First-principles data

A magnesium–hydrogen defect pair (Mg<sub>Si</sub>–H<sub>i</sub>) in alpha-quartz silicon dioxide (charge 0, spin 1/2, about C1 symmetry, nucleus: O with 1 Si at 1.62 Å and 1 Mg at 1.87 Å, 2.61 Å from the atom with the most spin) was studied in DD-PBE0 on HSE06 geometries, where its ¹⁷O Fermi contact term equals -51.8 MHz, its anisotropic part b of the ¹⁷O hyperfine interaction (A∥ = a<sub>iso</sub> + 2b) equals -74.8 MHz, its nuclear quadrupole coupling constant of ¹⁷O equals -7.59 MHz and its N↑ − N↓ in the atom's Voronoi cell equals 0.465 electrons. A surface N atom (bonded to 2 H and Si, and to In of the adsorbate; donating an H bond to N; 0.1 Å above the adsorbate-free surface's top heavy atom) beside reacted InMe3 (split into C2H6In (on N) and CH3 (on Si)) on a-Si<sub>3</sub>N<sub>4</sub> with 4.3 NH<sub>2</sub>/nm² and 4.3 NH/nm² (0.86 nm⁻² coverage) was studied in r2SCAN+rVV10 (remark: one small patch, and a learned potential made the glass; the surface is metastable, as it has a lower form; other products may be lower), where its length of the N–H bond equals 1.02 Å, its length of the N–Si bond equals 1.78 Å, its r(N_surf–In_ads) equals 2.37 Å and its H···acceptor distance of the hydrogen bond donated to N equals 2.36 Å. an O vacancy holding two H in amorphous InGaZnO4 of low density (5.53 g/cm³) (mean over sites) was studied in HSE06 (relaxed in HSE06) (remark: a learned potential made the glass; not checked against measurements), where its lowest one-step barrier height ΔE‡ for converting a pair of M–H species to H<sub>2</sub> (q = 0) equals 1.50 eV and its lowest single-step barrier from two metal-bound H atoms to one metal-bound H and a hydroxyl in charge state 0 equals 1.65 eV. A Ga atom (bonded to 4 O; 3.62 Å from the defect) at an O vacancy (charge +2; the missing O was bonded to 1 In and 2 Ga; nearest metals In at 2.2 Å, Ga at 2.7 Å, Ga at 2.8 Å, In at 3.3 Å and Ga at 3.5 Å) in a-InGaZnO (In:Ga:Zn = 1:4:1) was studied in LAK on r2SCAN geometries (remark: such values missed their lab check; a learned potential made the glass), where its ⁷¹Ga C_Q equals 14.3 MHz. Within ωB97M-V//ωB97X-D3(BJ), the gas-phase dissociation GeMe(NH2)⁻ → GeMe + NH2⁻ (remark: not checked against measurements; more diffuse functions might bind the anion more; the ion is at best metastable) is found to have a ΔE<sub>diss</sub>(0 K) of 3.00 eV. the gas-phase reaction TaCl5(py) → TaCl5 + pyridine (py: pyridine) was studied in CCSD(T)//PBE0-D3(BJ) (remark: not checked against measurements), where its bond dissociation energy at 298 K (as an enthalpy) equals 125.4 kJ mol⁻¹. Within scalar-relativistic CCSD(T), a neutral Br atom interacting with a neutral Ba atom in vacuum (b = 0 trajectory on the lowest electronic state found, as a function of relative translational energy) (remark: not checked against measurements) is found to have a minimum approach distance at an energy of 1 eV of 2.123 Å, a minimum approach distance at an energy of 3 eV of 2.037 Å, a minimum approach distance at an energy of 10 eV of 1.845 Å, a minimum approach distance at an energy of 30 eV of 1.584 Å, a minimum approach distance at an energy of 100 eV of 1.251 Å and a minimum approach distance at an energy of 300 eV of 0.953 Å. Within rev-vdW-DF2, Sb-doped Nb(110) (one substitutional Sb in the topmost layer) is found to have a Δz of Sb from the topmost clean-surface atoms (positive outward) of 0.34 Å, an off-site relaxation distance of antimony of 0.34 Å, a Sb–Nb nearest-neighbour distance of 3.00 Å, a Sb Bader charge of -0.82 e and a largest shift in a host atom's position of 0.13 Å. Within transition-state theory with Eckart tunneling on r2SCAN-D4//ωB97X-D3(BJ), the gas-phase protolysis Ir(C2H4)2Cp + HCOOH → Ir(C2H4)2(HCOO) + CpH (remark: the same calculation in ωB97M-V missed its lab check on rates) is found to have a log₁₀ of the second-order rate constant (cm³ molecule⁻¹ s⁻¹) in the infinite-pressure limit at 100 °C of -26.4, a log₁₀ of the second-order rate constant (cm³ molecule⁻¹ s⁻¹) in the infinite-pressure limit at 200 °C of -24.0, a log₁₀ of the second-order rate constant (cm³ molecule⁻¹ s⁻¹) in the infinite-pressure limit at 300 °C of -22.4 and a log₁₀ of the second-order rate constant (cm³ molecule⁻¹ s⁻¹) in the infinite-pressure limit at 400 °C of -21.3. A substitutional boron impurity at the oxygen site (B<sub>O</sub>) in monoclinic hafnium dioxide (substitutional on Wyckoff letter e (multiplicity 4), CN(Hf) = 3, CN(O) = 1, overall mean neighbour distance 2.19 Å) was studied in G₀W₀@r2SCAN + r2SCAN relaxation energies (remark: the host's gap may be too narrow; not converged with the cell's size; not checked against measurements), where its transition level ε(3+/+) measured from the VBM equals 3.79 eV. A C atom (in CH3; bonded to 3 H, and to Al of the surface) of reacted AlMe3 (split into C2H6Al (on Al and O) and CH3 (on Al)) on bare amorphous Al2O3 (coverage 0.90 per nm²) was studied in PBEsol ΔSCF on r2SCAN+rVV10 geometries (remark: not checked against measurements; one small patch, and a learned potential made the glass; other products may be lower), where its C 1s core-electron binding energy shift (ΔCEBE) relative to C attached to 3 H and Al in an isolated Al(CH3)3 molecule equals -0.67 eV. O-atom loss on electron ionization of gaseous SeO<sub>2</sub>Cl (products: SeOCl⁺ + O + 2 e⁻) was studied in CCSD(T)//ωB97X-D3(BJ) (remark: not checked against measurements), where its thermochemical onset at 0 K equals 11.85 eV. an antiparallel bilayer of SnS2 with its upper layer shifted 5/12 of the cell's long diagonal from AbC CbA stacking (at +2% biaxial strain, sites lettered from the bottom, anions in capitals, AbC AcB is at 1/3) was studied in r2SCAN+rVV10 (remark: not checked against measurements), where its ΔE vs. AbC AcB stacking equals 10.77 meV per unit cell, its interlayer separation measured between the facing planes of atoms equals 3.101 Å and its electrostatic potential jump from the vacuum below to the vacuum above equals 7.0 mV. Within scalar-relativistic ωB97M-V, a neutral Hf atom interacting with a neutral Pt atom in vacuum (pair energy minus the sum of the isolated-atom energies, lowest state found) (remark: not checked against measurements) is found to have a potential energy of interaction with the atoms 0.45 Å apart of 7425.6 eV, a potential energy of interaction with the atoms 0.5 Å apart of 5222.2 eV, a potential energy of interaction with the atoms 0.6 Å apart of 2637.6 eV, a potential energy of interaction with the atoms 0.7 Å apart of 1432.8 eV, a potential energy of interaction with the atoms 0.8 Å apart of 813.0 eV and a potential energy of interaction with the atoms 0.9 Å apart of 473.9 eV. Within r2SCAN+rVV10, wurtzite-structure AlN containing 4.17 at.% zinc and 2.08 at.% vanadium relative to total cations (stress-free, one Al<sub>45</sub>Zn<sub>2</sub>VN<sub>48</sub> SQS, homogeneous ferroelectric reversal along the path through the layered-hexagonal nonpolar reference) (remark: not checked against measurements) is found to have an activation barrier for ferroelectric switching of 213.8 meV per formula unit, an end-point energy difference of the switching path (final minus initial) at fixed dopant arrangement of 1.3 meV per formula unit and a spontaneous polarization P<sub>s</sub> (half the switched charge along c) of 134.4 μC/cm². [TiOCl<sub>2</sub>(OH)<sub>2</sub>]²⁻ in aqueous solution (distorted trigonal bipyramidal, singlet) was studied in B3LYP-D4/C-PCM with no outer waters, where its largest harmonic wavenumber equals 3802 cm⁻¹. Within CCSD(T)//ωB97X-D3(BJ), the gas-phase ligand exchange RhCl3 + BH3 → RhHCl2 + BH2Cl (remark: not checked against measurements; a ground state's spin is unsure; part of the path wasn't followed, so the barrier may be higher; its basis overbinds saddles with such heavy atoms, so the barrier is probably too low) is found to have a H(TS) − ΣH(isolated starting reactants) at 298 K for step 2 of 2 on the singlet path of -139.3 kJ mol⁻¹. Within optB88-vdW//rev-vdW-DF2, BH<sub>2</sub>(ads) → BH(ads) + H(ads) on the Cu(111) surface (remark: the same calculation in rev-vdW-DF2 missed its lab check) is found to have an activation energy from the adsorbed reactant of 0.55 eV. The reaction CH3* → CH3(g) (desorption of a radical) at a surface N adatom on otherwise H-covered GaN(0001)-(2×2) N-adatom surface (H on an adjacent Ga, 1.05 nm² surface cell) was studied in r2SCAN+rVV10, where its length of the N-C bond before it breaks equals 1.46 Å. RhCl(PF3)2_ads + Al(CH3)2_ads → Al(CH3)2Cl_ads + Rh(PF3)2_ads over Rh(111) was studied in r2SCAN+rVV10//rev-vdW-DF2 (remark: this method puts whole depositions too far uphill; the slab's lower magnetic state isn't used), where its reaction energy E<sub>rxn</sub>, non-interacting separate adsorbates equals 0.26 eV. an intermediate of the gas-phase ligand exchange Ir(acac)(CO)2 + SiH3N(CH3)2 → Ir(N(CH3)2)(CO)2 + SiH3OC(CH3)(CHC(CH3)(O)) (singlet, with both the old and the new bonds; acac: acetylacetonate) was studied in ωB97X-D3(BJ), where its entropy difference ΔS vs. free reactants (298 K, 1 bar) equals -208.3 J/(mol K) and its total Hirshfeld charge of the reactant 1 fragment equals 0.13 e. the gas-phase dissociative electron attachment e⁻ + Me2SO2 → CH3SO2CH2⁻ + H (parent molecule: dimethyl sulfone) was studied in r2SCAN-D4//ωB97X-D3(BJ) (remark: not checked against measurements), where its thermochemical onset at 0 K equals 2.31 eV. CHNH on Si-terminated TaSi<sub>2</sub>(10-12) was studied in rev-vdW-DF2, where its nearest-neighbour C_ads–Si_surf distance equals 1.92 Å, its nearest-neighbour C_ads–Ta_surf distance equals 2.32 Å, its nearest-neighbour N_ads–Si_surf distance equals 1.85 Å, its nearest-neighbour N_ads–Ta_surf distance equals 2.29 Å, its d(C–H) in the adsorbate equals 1.10 Å and its d(C–N) in the adsorbate equals 1.50 Å. niobium-doped In<sub>2</sub>O<sub>3</sub> (Ia-3) with [Nb_In] = 1.9×10²¹ cm⁻³ (6.25% of that sublattice) (neutral dopant in a periodic supercell, site coordinated by 6 O, undoped r2SCAN lattice parameters, site symmetry 2, without SOC) was studied in HSE06 on r2SCAN geometries (remark: this method missed its lab check; another form is close in energy, and other methods may prefer it), where its computed bandgap shift upon doping, measured between the host-like band edges equals 0.040 eV. Within LAK on r2SCAN geometries, a Ga atom (bonded to 5 O; 3.73 Å from the defect) at an O vacancy holding one H (charge +1; as H on metal; the missing O was bonded to 3 In; nearest metals In at 2.1 Å, In at 2.2 Å, In at 2.4 Å, In at 3.1 Å and In at 3.2 Å) in a-InGaZnO (In:Ga:Zn = 4:2:3) (remark: such values missed their lab check; a learned potential made the glass) is found to have a ⁷¹Ga C_Q of -12.5 MHz. A Zn atom (bonded to 5 O; 2.73 Å from the defect) at interstitial H (charge +1; as a hydroxyl; nearest metals Zn at 2.4 Å, Zn at 2.4 Å, Zn at 2.6 Å, Zn at 2.7 Å and Zn at 2.7 Å) in amorphous oxide of In and Zn in the atomic ratio 1:5 was studied in r2SCAN (remark: not checked against measurements; a learned potential made the glass; without the cell's charged background, about 0.2 eV higher per unit of positive charge; with the core hole its sign may differ), where its initial-state Zn 1s core-level shift (CLS) from the mean Zn binding energy in the defect-free film equals -0.21 eV and its Zn 1s binding energy shift in the initial-state approximation, relative to the same atom without the defect equals 0.29 eV. A Ga atom (bonded to 5 O; to 4 O without the defect; 2.64 Å from the defect) at interstitial H (charge -1; as a hydroxyl; nearest metals Ga at 2.5 Å, Ga at 2.6 Å, In at 2.8 Å, Ga at 3.1 Å and Ga at 3.1 Å) in a-InGaZnO (In:Ga:Zn = 2:1:1) was studied in HSE06 on r2SCAN geometries (remark: such values missed their lab check; a learned potential made the glass; it may ionize in a larger cell; metals trap two of the electrons, and in HSE06 such forms are almost never as stable as charge +1; includes a lasting rearrangement of the glass), where its ⁷¹Ga C_Q equals -25.9 MHz. a shorted capacitor of wurtzite Al0.67Sc0.33N (0001) between Ti-ended TiN(111) electrodes (8 cation planes thick, ordered alloy with zigzag chains of the rarer cation, rock-salt TiN strained to fit the film, abrupt single-domain model, with 2/3 N added for each outermost cation at its top interface, polarized away from the top interface, planes counted from the interface that the polarization points away from) was studied in r2SCAN+rVV10 (remark: not checked against measurements; the electrode is strained by up to 5.6%; an electrode reconstructed), where its layer-averaged cation Bader charge (cation layer 7) equals 2.22 e and its layer-averaged cation Bader charge (cation layer 8) equals 1.76 e. Within r2SCAN on r2SCAN+rVV10 geometries, a free-standing (011) film of 8 cation layers cut from polar orthorhombic (Pca21) Hf0.5Zr0.5O2 (polar axis c, Hf and Zr in alternate planes, with 1 × (OH⁻ added on the positive face and H⁺ added on the negative face) per 37 Å² cell) (remark: not checked against measurements; rough, as the bare film leaves this phase) is found to have an energy of reaction of the pristine film with H<sub>2</sub>O, per charge pair formed on its faces (negative if exothermic) of -1.056 eV. Within PBEsol + Boltzmann transport with a constant mean free path, Cs2Cu5Se4 (space group Cmcm) (r2SCAN structure, axes a < c < b) (remark: not checked against measurements) is found to have a transverse orbital magnetoresistance Δρ/ρ at Bλ = 100 T nm (averaged over three axes) of 2.9 %, a transverse orbital magnetoresistance Δρ/ρ at Bλ = 1000 T nm (averaged over three axes) of 75 %, an orbital LMR at B × MFP = 100 T nm (mean of three axes) of 1.3 % and an orbital LMR at B × MFP = 1000 T nm (mean of three axes) of 21 %. cyclo-CH<sub>2</sub>CH<sub>2</sub>CH<sub>2</sub>CHCH adsorbed on Ru(10-15) was studied in optB88-vdW//rev-vdW-DF2 (remark: the same calculation in rev-vdW-DF2 missed its lab check on binding energies), where its G<sub>ads</sub> (harmonic), 10 Pa, 200 °C equals -0.61 eV, its G<sub>ads</sub> (harmonic), 10 Pa, 300 °C equals -0.34 eV and its G<sub>ads</sub> (harmonic), 10 Pa, 400 °C equals -0.07 eV. Within PBEsol (partly with r2SCAN force constants) + T-matrix and Boltzmann transport, an interstitial silicon atom (Si<sub>i</sub>) in carbon (C) (space group Fd-3m) (net charge -1, 1 unpaired e⁻, 1E20 defects/cc, free-carrier scattering omitted) (remark: the same calculation in r2SCAN missed its lab check on dopants that give free carriers; leaves out scattering by the defect's spin or reorientation; from a small supercell, whose images affect the defect strongly) is found to have an average phonon-defect relaxation rate 1/τ at 4 THz, force-constant change only of 1.8 ns⁻¹, an average phonon-defect relaxation rate 1/τ at 6 THz, force-constant change only of 89 ns⁻¹, an average phonon-defect relaxation rate 1/τ at 8 THz, force-constant change only of 32 ns⁻¹, an average phonon-defect relaxation rate 1/τ at 12 THz, force-constant change only of 70 ns⁻¹, an average phonon-defect relaxation rate 1/τ at 16 THz, force-constant change only of 160 ns⁻¹ and an average phonon-defect relaxation rate 1/τ at 24 THz, force-constant change only of 130 ns⁻¹.